Computed values

rev-vdW-DF2 run on C(ads) on Rh(211) with an existing CO coverage of 9.4 nm⁻², 1.07 nm² cell finished: shortest bond from adsorbate C to surface Rh = 1.96 Å